Simulation summary

Within r²SCAN+U, a (001)-oriented surface of inverse spinel NiGa2O4 (Imma) is found to have an IP of 8.09 eV.